Computed values

According to MS1, a (110) film of CoGaGe (about 10 Å thick (on the ordered crystal's own axes)) has a density of states N(E) averaged over approximately E$_{F}$ ± 0.2 eV of 0.610 states/eV per atom. At the v2-sregTM level, HfAuAl in P$\bar{6}$2m, No. 189 shows a density of states N(E) averaged over approximately E$_{F}$ ± 0.2 eV of 0.353 states/eV per atom. At the HSE06 level, a (010) slab of CaAgGe$_{2}$ in P2$_{1}$/m, No. 11 (6.4-Å-thick slab) shows a density of states N(E) averaged over approximately E$_{F}$ ± 0.2 eV of 0.228 states/eV per atom. According to r2SCAN, a (010) slab of Ti$_{2}$Ta$_{2}$Zn in Fmmm, No. 69 (8.7-Å-thick slab) has a density of states N(E) averaged over approximately E$_{F}$ ± 0.2 eV of 1.229 states/eV per atom. According to PBEsol, a (100) film of Pt2AgZn2 (about 7 Å thick (on the ordered crystal's own axes), with Ni for the outermost Pt) has a density of states N(E) averaged over approximately E$_{F}$ ± 0.2 eV of 0.441 states/eV per atom. At the r2SCAN level, the (100) surface of Mg3WRh4 in I4/mmm (4.3 Å film) (remark: doubtful) shows a density of states N(E) averaged over approximately E$_{F}$ ± 0.2 eV of 0.466 states/eV per atom. At the r²SCAN+SOC level, TaNbC$_{2}$ in R3m, No. 160 shows a density of states N(E) averaged over approximately E$_{F}$ ± 0.2 eV of 0.084 states/eV per atom. At the HSE06 level, a slab model of the (101) surface of Ti$_{3}$Mo$_{2}$Zn (parent-cubic {310} orientation, thickness of about 9 Å, with replacement of the outermost titanium by zirconium) shows a density of states N(E) averaged over approximately E$_{F}$ ± 0.2 eV of 0.739 states/eV per atom. According to r2SCAN, Ru4IrNiAl4 in P4mm has a density of states N(E) averaged over approximately E$_{F}$ ± 0.2 eV of 0.759 states/eV per atom. According to r²SCAN+SOC, a (100) slab of SrAgAl$_{2}$Si in Imm2, No. 44 (8.4-Å-thick slab) has a density of states N(E) averaged over approximately E$_{F}$ ± 0.2 eV of 0.398 states/eV per atom. At the r²SCAN+SOC level, MgTi$_{2}$Pt$_{2}$ in P4/mbm, No. 127 shows a density of states N(E) averaged over approximately E$_{F}$ ± 0.2 eV of 0.501 states/eV per atom. According to HSE06, a (001) film of Ta2W (about 10 Å thick, with Nb for the outermost Ta) has a density of states N(E) averaged over approximately E$_{F}$ ± 0.2 eV of 0.608 states/eV per atom. At the HSE06 level, a (110) slab of Pt$_{2}$Ni$_{5}$Ga$_{2}$ in C2/m, No. 12 (13.5-Å-thick slab) shows a density of states N(E) averaged over approximately E$_{F}$ ± 0.2 eV of 0.592 states/eV per atom. At the GAM level, Nb$_{7}$Ru in I4/mmm, No. 139 shows a density of states N(E) averaged over approximately E$_{F}$ ± 0.2 eV of 0.899 states/eV per atom. At the r2SCAN level, Al4N3P in P3m1 shows a density of states N(E) averaged over approximately E$_{F}$ ± 0.2 eV of 0.034 states/eV per atom. At the r²SCAN+SOC level, Ta$_{4}$C$_{2}$SbAs in P$\bar{6}$m2, No. 187 shows a density of states N(E) averaged over approximately E$_{F}$ ± 0.2 eV of 0.392 states/eV per atom. According to HSE06, the (110) surface of MgScRhZn in F-43m (9.0 Å film) has a density of states N(E) averaged over approximately E$_{F}$ ± 0.2 eV of 0.527 states/eV per atom. According to HSE06, the (010) surface of GdSi in Pnma (7.7 Å film) has a density of states N(E) averaged over approximately E$_{F}$ ± 0.2 eV of 0.283 states/eV per atom, a spin polarization around the Fermi energy of 61.91 % and a highest spin moment of any atom of 7.312 μ_B. According to PBEsol, a (11$\bar{2}$0) slab of Co$_{4}$PtNi in P6/mmm, No. 191 (4.0-Å-thick slab) has a density of states N(E) averaged over approximately E$_{F}$ ± 0.2 eV of 1.188 states/eV per atom, a spin polarization around the Fermi energy of -76.76 % and a highest spin moment of any atom of 1.917 μ_B. At the WC level, a (0001) slab of Pd in R$\bar{3}$m, No. 166 (13.6-Å-thick slab) shows a density of states N(E) averaged over approximately E$_{F}$ ± 0.2 eV of 2.308 states/eV per atom. At the TM level, the (010) surface of TaNiP in Pnma (5.3 Å film) shows a density of states N(E) averaged over approximately E$_{F}$ ± 0.2 eV of 0.853 states/eV per atom. At the WC level, a (110) film of MgIrZn (about 9 Å thick, with Al for the outermost Mg) shows a density of states N(E) averaged over approximately E$_{F}$ ± 0.2 eV of 0.560 states/eV per atom. According to optB88-vdW, a slab model of the (110) surface of MgIr$_{4}$ (parent-cubic {210} orientation, thickness of about 13 Å, with replacement of the outermost iridium by copper) has a density of states N(E) averaged over approximately E$_{F}$ ± 0.2 eV of 0.831 states/eV per atom. According to PBEsol, inverse Heusler Fe$_{2}$CoGe has a density of states N(E) averaged over approximately E$_{F}$ ± 0.2 eV of 0.475 states/eV per atom, a ⟨v$_{F}$⟩ of 3.803 10⁵ m/s, a spin polarization around the Fermi energy of 30.47 %, a Hill shear modulus of 87.48 GPa, a VRH-averaged elastic modulus E of 232.4 GPa and an elastic modulus C$_{11}$ of 285.0 GPa.